Computed values

When O-site N near the a-Al2O3/a-InGa3Zn2O8 interface (0.7 Å from interface 1 in a-Al2O3, coordinated by 3 Al) is calculated with HISS (remark: one site in one model; a metastable level in HSE06; includes a wider rearrangement of the stack; its depth differs with its charge; the same calculation in HSE06 missed its lab check), the (+3/+2) charge transition level above the VBM of amorphous InGa3Zn2O8 is 1.20 eV. When Hf-site In near the a-HfO2/a-InGa3Zn2O8 interface (0.4 Å from interface 1 in a-HfO2, coordinated by 6 O) is calculated with TASK (remark: one site in one model; one charge is only metastable; the same calculation in HSE06 missed its lab check), the (0/-1) charge transition level above the VBM of amorphous InGa3Zn2O8 is 0.40 eV.